According to SevenNet-0 (machine-learned potential), BaIrAlO$_{6}$ (#163) has a cell volume per atom of 15 Å³ per atom.

At the PBEsol level, CrMnCo4Al2 (P4/mmm) shows a density of states N(E) averaged over approximately E$_{F}$ ± 0.2 eV of 0.837 states/eV per atom, a spin polarization near E$_{F}$ of 97.86 %, a maximum atom-resolved spin moment of 2.747 μ_B, a MAE (positive for easy axis) of 0.028 meV atom⁻¹, a magneto-crystalline anisotropy energy (MAE) per volume (positive values favour an easy axis) of 0.403 MJ/m³ and an orbital moment m$_{orb}$ of the most strongly magnetic element of 0.012 μ_B.

According to PET-MAD-S 1.6 (machine-learned potential), TaW3Cu2 (Cmmm) (+1.5% uniaxial strain along [010]) has a strain energy of 2.523 meV atom⁻¹ and a uniaxial tensile stress (negative in compression) of 3.694 GPa.

At the PBEsol level, CdCr$_{2}$VO$_{6}$ (#146) (R3 order with 100% unlike pairs) shows a magnetic moment per atom of 0.7 μ_B/atom.